Calculated properties

According to HISS, an In vacancy near the interface of Al2O3 on As-terminated In0.5Ga0.5As(001) (5.4 Å into the In0.5Ga0.5As from interface 2, the lower As-terminated (001) face of In0.5Ga0.5As against Al2O3, at a site bonded to 4 As) (remark: one site in one model; the defect moves or rebonds away from this site; the same calculation in HSE06 missed its lab check) has a (+3/+1) charge transition level above the VBM of In0.5Ga0.5As of 0.16 eV and a (+1/-1) charge transition level above the VBM of In0.5Ga0.5As of 0.39 eV.
At the TASK level, interstitial H near the interface of pseudomorphic In0.5Ga0.5As on InP(001) (1.1 Å into the InP from interface 1, bonded to 1 P at charge +1, bonded to 2 In at charge -1) (remark: one site in one model; its depth differs with its charge; the same calculation in HSE06 missed its lab check) shows a (+1/-1) charge transition level above the VBM of In0.5Ga0.5As of 0.71 eV.